Q: What does r2SCAN give for orthorhombic Au3In5Sc2 (Cmc2_1)?
A: The formation energy is -0.48 eV atom⁻¹.

Task: estimate the r2SCAN result for Sc4TeSe3 (Pmmm).
Answer: formation energy -1.64 eV atom⁻¹

Task: estimate the r2SCAN+rVV10 result for K3Pm2TbTe6 (C2/m).
Answer: formation energy -1.67 eV atom⁻¹

Task: estimate the r2SCAN result for monoclinic Pd8Sb2Te (C2/m).
Answer: formation energy -0.37 eV atom⁻¹

Q: What does r2SCAN give for tetragonal CeIrSi3 (I4mm)?
A: The formation energy is -0.89 eV atom⁻¹.

Task: estimate the r2SCAN result for trigonal BaO8SnV2 (P-3).
Answer: formation energy -2.60 eV atom⁻¹

Q: What does r2SCAN give for tetragonal CuF3Tl (I4/mcm)?
A: The formation energy is -1.91 eV atom⁻¹.

Task: estimate the r2SCAN+U result for rhombohedral KNiO4P (R-3).
Answer: formation energy -2.23 eV atom⁻¹

Q: What does r2SCAN give for tetragonal AlCu3Pd12 (P4/mmm)?
A: The formation energy is -0.20 eV atom⁻¹.

Q: What does r2SCAN give for trigonal O6PdPoRb2 (P-3m1)?
A: The formation energy is -1.01 eV atom⁻¹.

Task: estimate the r2SCAN+rVV10 result for triclinic Fr3Se2Te2 (P-1).
Answer: formation energy -0.90 eV atom⁻¹

Task: estimate the r2SCAN result for orthorhombic In2Mg5 (Cmcm).
Answer: formation energy -0.10 eV atom⁻¹

Q: What does r2SCAN give for Sc2Co2CuZn5 (P4/mbm)?
A: The formation energy is -0.15 eV atom⁻¹.

Task: estimate the r2SCAN+U result for trigonal Br9Cs3LiPu2 (P-3m1).
Answer: formation energy -2.01 eV atom⁻¹

Q: What does r2SCAN give for cubic AlMn2Zr (Fm-3m)?
A: The formation energy is -0.21 eV atom⁻¹.

Task: estimate the r2SCAN result for monoclinic CuNbPd4 (C2/m).
Answer: formation energy -0.31 eV atom⁻¹

Task: estimate the r2SCAN result for La3Au3Zn8 (Immm).
Answer: formation energy -0.49 eV atom⁻¹

Task: estimate the r2SCAN result for half-Heusler NbIrGe (F-43m).
Answer: formation energy -0.73 eV atom⁻¹

Task: estimate the r2SCAN result for trigonal Cs3NdO6Sb2 (P-3m1).
Answer: formation energy -2.10 eV atom⁻¹

Task: estimate the r2SCAN+rVV10 result for trigonal AsNi2Se3 (P-3m1).
Answer: formation energy -0.27 eV atom⁻¹

Q: What does r2SCAN give for Mn7InN2 (P4/mmm)?
A: The formation energy is -0.32 eV atom⁻¹.

Task: estimate the r2SCAN result for Sr2Cu4As3P (P-4m2).
Answer: formation energy -0.60 eV atom⁻¹

Q: What does r2SCAN give for tetragonal GaMn3 (I4/mmm)?
A: The formation energy is -0.16 eV atom⁻¹.

Q: What does r2SCAN give for olivine-type EuGeNaO4?
A: The formation energy is -2.41 eV atom⁻¹.

Task: estimate the r2SCAN result for KAl2VO6 (C2/c).
Answer: formation energy -2.87 eV atom⁻¹

Q: What does r2SCAN give for LaPd2Zn4 (P42/mnm)?
A: The formation energy is -0.59 eV atom⁻¹.

Task: estimate the r2SCAN result for monoclinic CaNaPS4 (P2_1/m).
Answer: formation energy -1.24 eV atom⁻¹

Q: What does r2SCAN give for monoclinic Ag4Ba3Pd2 (C2/m)?
A: The formation energy is -0.38 eV atom⁻¹.

Task: estimate the r2SCAN result for tetragonal Ga4Ir3La2Rh (P-4m2).
Answer: formation energy -0.85 eV atom⁻¹

Q: What does r2SCAN give for ZnGa3 (Pm-3m)?
A: The formation energy is 0.13 eV atom⁻¹.

Q: What does r2SCAN give for hexagonal IrTaZn (P-62m)?
A: The formation energy is -0.47 eV atom⁻¹.

Q: What does r2SCAN give for tetragonal ordered Ta2.5Nb0.5Rh (P-4m2)?
A: The formation energy is -0.36 eV atom⁻¹.